Computed values

Cs2H2Po (No. 15); r2SCAN+rVV10; Cs-site Vzz: 1.93 ×10²¹ V/m²; EFG asymmetry parameter η at the Cs site: 0.03; Cs quadrupolar coupling constant CQ (absolute value): 0.160 MHz; highest nuclear quadrupole resonance frequency of cesium: 0.034 MHz; H-site Vzz: 3.10 ×10²¹ V/m²; EFG asymmetry parameter η at the H site: 0.00
Cu2CdGeSe2S2 (C2); r²SCAN; Ge-site Vzz: -0.69 ×10²¹ V/m²; EFG asymmetry parameter η at the Ge site: 0.01; Ge quadrupolar coupling constant CQ (absolute value): 3.26 MHz; highest nuclear quadrupole resonance frequency of germanium: 0.544 MHz; Se-site Vzz: 28.2 ×10²¹ V/m²; EFG asymmetry parameter η at the Se site: 0.21
strontium hexagallate (No. 186); r²SCAN; Sr-site Vzz: -2.74 ×10²¹ V/m²; EFG asymmetry parameter η at the Sr site: 0.00; Sr quadrupolar coupling constant CQ (absolute value): 20.2 MHz; highest nuclear quadrupole resonance frequency of strontium: 3.36 MHz
CaAg2SiTe4 (I-42m); r2SCAN+rVV10; Si-site Vzz: 0.50 ×10²¹ V/m²; EFG asymmetry parameter η at the Si site: 0.00; Te-site Vzz: 42.1 ×10²¹ V/m²; EFG asymmetry parameter η at the Te site: 0.40
quadruple perovskite Mn4Cu3CaO12; r2SCAN+U; Ca-site Vzz: 0.00 ×10²¹ V/m²; Cu-site Vzz: -9.87 ×10²¹ V/m²; EFG asymmetry parameter η at the Cu site: 0.14; Cu quadrupolar coupling constant CQ (absolute value): 52.5 MHz; highest nuclear quadrupole resonance frequency of copper: 26.3 MHz; Mn-site Vzz: -1.20 ×10²¹ V/m²
InSeO3F (No. 11); r²SCAN; F-site Vzz: 13.0 ×10²¹ V/m²; EFG asymmetry parameter η at the F site: 0.07
IrRb4O6 (No. 167); r²SCAN; O-site Vzz: -7.16 ×10²¹ V/m²; EFG asymmetry parameter η at the O site: 0.64; O quadrupolar coupling constant CQ (absolute value): 4.43 MHz; highest nuclear quadrupole resonance frequency of oxygen: 1.24 MHz
Al10Fe2Sr (No. 63); r²SCAN; Sr-site Vzz: -0.80 ×10²¹ V/m²; EFG asymmetry parameter η at the Sr site: 0.65; Sr quadrupolar coupling constant CQ (absolute value): 5.88 MHz; highest nuclear quadrupole resonance frequency of strontium: 0.946 MHz; Fe-site Vzz: -2.28 ×10²¹ V/m²; EFG asymmetry parameter η at the Fe site: 0.96
In2Ag4MgBa (No. 166); r²SCAN; Ba-site Vzz: -3.05 ×10²¹ V/m²; EFG asymmetry parameter η at the Ba site: 0.00; Ba quadrupolar coupling constant CQ (absolute value): 17.4 MHz; highest nuclear quadrupole resonance frequency of barium: 8.70 MHz; Mg-site Vzz: 0.31 ×10²¹ V/m²; EFG asymmetry parameter η at the Mg site: 0.00
AcKSiSe4 (No. 11); r2SCAN+rVV10; Si-site Vzz: 1.02 ×10²¹ V/m²; EFG asymmetry parameter η at the Si site: 0.97
barium metavanadate (No. 14); r²SCAN; Ba-site Vzz: 17.5 ×10²¹ V/m²; EFG asymmetry parameter η at the Ba site: 0.74; Ba quadrupolar coupling constant CQ (absolute value): 99.8 MHz; highest nuclear quadrupole resonance frequency of barium: 54.2 MHz; V-site Vzz: 4.28 ×10²¹ V/m²; EFG asymmetry parameter η at the V site: 0.30
CeCaK2F8 (No. 119); r²SCAN; F-site Vzz: 4.30 ×10²¹ V/m²; EFG asymmetry parameter η at the F site: 0.14
Ga5Co2Y (No. 71); r²SCAN; Y-site Vzz: 7.29 ×10²¹ V/m²; EFG asymmetry parameter η at the Y site: 0.17; Co-site Vzz: 1.17 ×10²¹ V/m²; EFG asymmetry parameter η at the Co site: 0.11; Co quadrupolar coupling constant CQ (absolute value): 11.8 MHz; highest nuclear quadrupole resonance frequency of cobalt: 2.53 MHz
CrTiB (No. 12); r²SCAN; Ti-site Vzz: 0.86 ×10²¹ V/m²; EFG asymmetry parameter η at the Ti site: 0.63; Ti quadrupolar coupling constant CQ (absolute value): 5.13 MHz; highest nuclear quadrupole resonance frequency of titanium: 1.05 MHz; Cr-site Vzz: 3.00 ×10²¹ V/m²; EFG asymmetry parameter η at the Cr site: 0.56
GaNiTe (No. 166); r2SCAN+rVV10; Ga-site Vzz: -0.23 ×10²¹ V/m²; EFG asymmetry parameter η at the Ga site: 0.00; Ga quadrupolar coupling constant CQ (absolute value): 0.960 MHz; highest nuclear quadrupole resonance frequency of gallium: 0.480 MHz; Te-site Vzz: 6.52 ×10²¹ V/m²; EFG asymmetry parameter η at the Te site: 0.00
Ag2TlSbCl6 (No. 148); r2SCAN+rVV10; Tl-site Vzz: 2.53 ×10²¹ V/m²; EFG asymmetry parameter η at the Tl site: 0.00; Ag-site Vzz: -0.51 ×10²¹ V/m²; EFG asymmetry parameter η at the Ag site: 0.00; Sb-site Vzz: -0.013 ×10²¹ V/m²; EFG asymmetry parameter η at the Sb site: 0.00